DFT results

Formula & Space group & Theory & Result \\
\hline
In2AuPd6 & C2/m & DFT-r2SCAN & Pd 4d partial density of states at the Fermi level per eV per Pd atom 0.33; Au 5d partial density of states at the Fermi level per eV per Au atom 0.088; In 5s partial density of states at the Fermi level per eV per In atom 0.074; In 5p partial density of states at the Fermi level per eV per In atom 0.39 \\
cubic double perovskite TaYbBa2O6 & - & DFT-r2SCAN & average electron effective mass 13.00 m_0 \\